First-principles data

| compound | symmetry | case | experimental value | functional | remark | formation energy [eV per atom] |
|---|---|---|---|---|---|---|
| Pb4S3Se | P21/m | - | - | N12 | doubtful: it includes the strain energy of another functional's geometry | -0.44 |
| BeHg3Te4 | I-42m | - | - | rMS-RPBEl | - | -0.25 |
| Ru4Rh5 | I4/mmm | - | - | DFT (LDA) | doubtful: it includes the strain energy of another functional's geometry | 0.03 |
| TiPtCuAl | F-43m | - | - | DFT (r2SCAN) | - | -0.78 |
| V6CrMo4In | Imm2 | - | - | SevenNet-l3i5 (machine-learned potential) | - | -0.06 |
| Ni3Al | Pmmn | - | Ni3Al (cubic, Pm-3m): formation enthalpy = -153.1 kJ/mol (298 K) | r2SCAN+rVV10 | - | -0.37 |
| GdNbO4 (gadolinium niobate) | I4_1/amd | - | - | DFT-PBEsol | - | -3.15 |
| Mg2Hg3Zn2Te7 | Cm | - | - | DFT (LDA) | doubtful: it includes the strain energy of another functional's geometry | -0.39 |
| Y3RhPd2In2Sn | Amm2 | - | - | PET-OMat-S (machine-learned potential) | - | -0.86 |
| Sc5GaN6 | P4/mmm | - | - | rSCAN | doubtful: it includes the strain energy of another functional's geometry | -1.84 |
| La3Pt2NiIn3 | P-62m | - | - | r2SCAN+rVV10 | - | -0.92 |
| Pb6Se5Te | P-3m1 | - | - | DFT-PBEsol | - | -0.51 |
| AlB7N4P4 | Cm | free-standing 2D crystal, 1-layer | - | DFT (LDA) | doubtful: it includes the strain energy of another functional's geometry | -0.48 |
| Nb3Se2 | I4/mmm | free-standing 2D crystal, 1-layer | - | DFT (LDA) | - | -0.62 |
| Mg6SSe5 | C2/m | - | - | PET-OMat-S (machine-learned potential) | - | -1.26 |
| ordered Pb5MgTe1.5Se3S1.5 | I4/mmm | - | - | hybrid DFT (HSE06) | - | -0.62 |